Calculated properties

- Au₅Zn₄Ge(110) surface (P4/mmm), 9.1 Å film: DFT-PBEsol surface energy 0.83 J m⁻²
- KNa₂VSe₄(100) surface (I-42m), 3.7 Å film: hybrid DFT (HSE06) surface energy 0.23 J m⁻²
- Sc₅PS₄(010) surface (Immm), 10.3 Å film: optB88-vdW (remark: doubtful: it includes the strain energy of another functional's geometry) surface energy 0.87 J m⁻²
- AuO(110) surface (I4₁/a), 9.6 Å film: WC (remark: doubtful: it includes the strain energy of another functional's geometry) surface energy 1.02 J m⁻²
- ordered Hf₀.₅Zr₀.₅Ag(110) surface (P4mm), 12.1 Å film: PET-OMAD-S (machine-learned potential) surface energy 1.65 J m⁻²
- PtCu₂Al(100) surface (I-4m2), 7.5 Å film: DFT-PBEsol surface energy 1.90 J m⁻²
- Sc2SbSe (Pmmn), (001) surface, 20.7 Å film: DFT-PBEsol surface energy 1.07 J m⁻²
- Sr2Au (Pnnm), (001) surface, 9.0 Å film: DFT (r2SCAN) surface energy 0.55 J m⁻²
- Sc5HfN6 (C2/m), (010) surface, 14.2 Å film: DFT (r2SCAN) surface energy 2.89 J m⁻²
- SrPdIn(10-10) surface (P-62m), 13.0 Å film: hybrid DFT (HSE06) (remark: doubtful: it includes the strain energy of another functional's geometry) surface energy 0.74 J m⁻²
- ordered BaSn₀.₅Ge₀.₅(010) surface (Amm2), 5.2 Å film: DFT (LDA) surface energy 0.79 J m⁻²
- K3F2Br (Immm), (100) surface, 8.5 Å film: WC surface energy 0.33 J m⁻²
- La₂RuPd(110) surface (Fm-3m), 10.1 Å film: DFT-PBEsol surface energy 0.79 J m⁻²
- Ba₄PBiO(100) surface (I4mm), 12.8 Å film: r²SCAN+rVV10 (remark: doubtful: it includes the strain energy of another functional's geometry) surface energy 0.68 J m⁻²
- SrZn (Pnma), (001) surface, 15.5 Å film: DFT-PBEsol surface energy 0.58 J m⁻²
- BeZn₂Te₃(11-20) surface (P3m1), 8.4 Å film: hybrid DFT (HSE06) surface energy 0.27 J m⁻²
- AgNiS₂(11-20) surface (P6₃/mmc), 6.6 Å film: DFT (r2SCAN) surface energy 0.59 J m⁻²
- Ti₂PtNi₂(100) surface (P4/mbm), 10.1 Å film: hybrid DFT (HSE06) (remark: doubtful: it includes the strain energy of another functional's geometry) surface energy 2.45 J m⁻²
- A-type terbium(III) oxide(0001) surface, 5.8 Å film: PBEsol+SOC surface energy 0.86 J m⁻²
- full-Heusler Co₂MnGa(110) surface, 4.0 Å film: PET-OMat-S (machine-learned potential) surface energy 2.00 J m⁻²
- V₂Mo₅(100) surface (C2/m), 9.6 Å film: DFT (r2SCAN) surface energy 3.41 J m⁻²
- Ti₃Cr₂N₅(001) surface (Immm), 14.6 Å film: PET-OMat-S (machine-learned potential) surface energy 2.27 J m⁻²
- Mg6Ga2N (Fm-3m), (111) surface, 5.0 Å film: rev-vdW-DF2 (remark: doubtful: it includes the strain energy of another functional's geometry) surface energy 0.70 J m⁻²
- Ba2Si (Pnma), (001) surface, 5.0 Å film: optB88-vdW (remark: doubtful: it includes the strain energy of another functional's geometry) surface energy 0.38 J m⁻²